Calculated properties

Cd2SnPbP4 in No. 82 / PET-MAD-S 1.6 (machine-learned potential) / compression modulus: 59 GPa
ordered BeCd0.25Zn0.75Te2 in No. 156 / SevenNet-l3i5 (machine-learned potential) / ΔHf: -0.37 eV per atom
Fe2Pd6Au in No. 69, (010) facet, 11.4 Å thick film / DFT-PBEsol / magnetic moment: 0.91 Bohr magnetons per atom
Ba2CuZn in P63/mmc, Fe substituting for Cu, 1 in 8 / r²SCAN+rVV10 (remark: doubtful) / ΔE_sub: 1.20 eV
ordered CdSe0.5Te0.5 in No. 156, Cd(Te)[0], 36 atoms/cell / TM / computed maximum gap around the Fermi energy: 0.697 eV / computed HOMO-LUMO gap: 0.000 eV
MnAu2Ag6 in No. 12, (001) facet, 18.1 Å thick film / SevenNet-l3i5 (machine-learned potential) / γ_surf: 0.78 J/m^2
Nb2CrFe3 in No. 166, Cr(Nb)[0], 24-atom supercell, referenced to the pure elements / DFT-PBEsol (remark: doubtful: the cells may be in different spin or electronic states, so their differences needn't come from the stated change) / energy of formation: 1.01 eV
CrMo3C2N2 in No. 156, (11-20) facet, 4.2 Å thick film / r²SCAN+rVV10 / density of states within about 0.2 eV of the Fermi energy: 0.645 states/eV per atom
SbAsSe4 in No. 8 / r²SCAN+D3(BJ) / ΔHf: -0.15 eV per atom
SrGa5 in P6/mmm / optB88-vdW / density of states within about 0.2 eV of the Fermi energy: 0.437 states/eV per atom
Sc4BiAsSe2 in No. 10, V(Se)[0] (site 2 of 2), 32 atoms/cell / DFT-HSE06 / density of states within about 0.4 eV of the Fermi energy: 0.387 states/eV per atom
VMoMnFeAl in No. 160, (11-20) facet, 4.1 Å thick film / DFT-HSE06 (remark: doubtful: it includes the strain energy of another functional's geometry) / γ_surf: 2.86 J/m^2
Ga2Al2As3Sb in P3m1, neutral Sb-on-As antisite (next to 1 Al and 3 Ga), 32-atom cell, from the pure elements / LAK (remark: doubtful: it includes the strain energy of another functional's geometry) / energy of formation: 0.85 eV
Sr2PdO3 in No. 71, (010) facet, 8.0 Å thick film / DFT-r2SCAN / electron affinity (EA): 3.03 eV
GaB4P5 in No. 160 / r²SCAN+D3(BJ) / density of states within about 0.4 eV of the Fermi energy: 0.078 states/eV per atom
Zr3C2 in R-3m / DFT (LDA) / density of states within about 0.2 eV of the Fermi energy: 0.432 states/eV per atom
YNb2Ru3 in No. 123, Nb(i)[0], 24-atom supercell, referenced to the pure elements / MS-B86bl (remark: doubtful: it includes the strain energy of another functional's geometry) / energy of formation: 5.53 eV
MoNi2Zn, (110)-cut slab, t ≈ 7 Å, outermost Mo atoms replaced with W / DFT-HSE06 / density of states within about 0.2 eV of the Fermi energy: 0.417 states/eV per atom
Y5Rh2Pd in No. 69, N(i)[0], 32-atom supercell, referenced to the pure elements / r²SCAN+SOC (remark: doubtful: it includes the strain energy of another functional's geometry) / energy of formation: -2.89 eV
Rb2LiRhH6 in No. 164, V(Rh)[0], 60 atoms/cell / DFT-PBEsol / total spin magnetic moment of the cell: 3 μB / maximum spin magnetic moment on a single atom: 0.297 μB
Ag3Cu7 in No. 166, Mn(Cu) (site 1 of 4), dopant: Mn, 14.3% / DFT-r2SCAN (remark: doubtful) / unit-cell edge length c: 64.08 Å
SrRhZn in No. 129 / DFT-PBEsol (remark: without LO-TO splitting) / highest optical phonon frequency at Γ: 221 1/cm
Hf3Sn2S7Se3 in No. 156, Bi(Se) (site 1 of 3), 1/9 substitution / rev-vdW-DF2 / computed HOMO-LUMO gap: 0.000 eV
ordered In0.6Al0.4P0.2Sb0.8 in No. 8, (010) facet, 4.4 Å thick film / DFT-r2SCAN / γ_surf: 0.43 J/m^2
Ca2Cu3Ga in No. 194, (10-10) facet, 9.2 Å thick film / DFT-r2SCAN / average nearest-neighbor distance: 2.645 Å / height difference between the highest and lowest nuclei in the film: 8.093 Å / minimum nearest-neighbour distance: 2.439 Å
LaHfRh2 in P4/mmm, (110) surface, 6.9 Å film / r²SCAN+SOC / density of states within about 0.2 eV of the Fermi energy: 0.695 states/eV per atom
Yb3Pd4 in No. 148, He(i)[0], 28 atoms/cell / BEEF-vdW / density of states within about 0.4 eV of the Fermi energy: 0.344 states/eV per atom
RhAu3Cu4 in No. 12, (100) facet, 8.0 Å thick film / N12 / computed energy band gap: 0.00 eV
YZrZn2, (110)-cut slab, slab thickness of about 7 Å, indexed in the ordered cell, Y atoms nearest the surface replaced with La / HSEsol / work function: 3.19 eV
In7P5As2 in I-4m2, Ge substituting for In (site 2 of 4), 1 in 14 / vdW-DF2 (remark: doubtful: it includes the strain energy of another functional's geometry) / ΔE_sub: 0.71 eV
TiPo in No. 194 / MS1 (remark: doubtful: it includes the strain energy of another functional's geometry) / ΔHf: -0.19 eV per atom
Ta2MoPt in No. 123 / DFT-HSE06 / volume per atom: 16.6 Å^3/atom